Simulation summary

We ran ωB97X-D3(BJ) on the product complex of the gas-phase reaction Hf(MeCp)2(CH3)2 + Si(OH)(CH3)(OSiH3)2 → Hf(OSi(CH3)(OSiH3)2)(MeCp)(CH3)2 + MeCpH (singlet; second reactant: a molecular model of a silanol beside a methyl; surface modeled: a low-k organosilicate; MeCpH: 1-methylcyclopentadiene) and found that its Hf–C distance (bond broken in the reaction) is 4.20 Å, its bond order (Mayer) of the Hf–C bond broken on going from reactants to products is 0.00, its H–O distance (bond broken in the reaction) is 3.30 Å, its bond order (Mayer) of the H–O bond broken on going from reactants to products is 0.00, its hafnium–oxygen distance for the bond that the reaction forms is 1.97 Å and its Hf–O Mayer BO (bond made in the reaction) is 0.89.